DD-PBE0 on HSE06 geometries predicts that substitutional silver on the hafnium site in HZO [Pc] (polar orthorhombic phase, Hf and Zr in alternate (001) planes, charge -2, spin 1/2, about C1 symmetry, nucleus: Zr with 7 O at 2.05 to 2.24 Å, 3.44 Å from the atom with the most spin) (remark: hardly checked against measurements for such a metal; the isotropic part lacks core polarization) has an axial ⁹¹Zr hyperfine coupling b (A∥ = a + 2b) of -0.28 MHz.
rev-vdW-DF2 predicts that the reaction Cu(hfac)(cod)* → Cu(CF3C(O)CC(CF3)O)(cod)* + H* on Al-terminated θ-CuAl2(001) precovered with 13.7 H per nm² (1.83 nm² cell, cod: 1,5-cyclooctadiene, hfac: hexafluoroacetylacetonate) (remark: this method missed its lab check on clean surfaces' barriers; the surface itself rearranges; the layer rearranges into a higher form than its reference, and a lower one may exist; may include a further rebuilding of the surface; the clean surface was searched harder than the layer; it binds differently on the clean surface) has an energy of the transition state less that on the clean surface, both relative to the gas of 1.02 eV.
HSE06 on r2SCAN+rVV10 geometries gives the non-polar Pbcn phase of HfO2 with 3.12% of the cations replaced by Ba and 3.12% by W (σ = 0, single SQS configuration, Hf30BaWO64) (remark: not checked against measurements) a highest filled level relative to the polar Pca21 phase's (aligned at the anions) of -0.40 eV and a lowest empty level relative to the polar Pca21 phase's (aligned at the anions) of 0.32 eV.
TASK gives tantalum on the aluminum site near the interface of a-Al2O3 on a-InGaZnO4 (at a depth of 0.4 Å in amorphous Al2O3 from interface 2, 4-fold coordinated by O) (remark: one site in one model; shallow levels aren't counted; includes a wider rearrangement of the stack) a stable charge across the gap of amorphous InGaZnO4 of 2 e.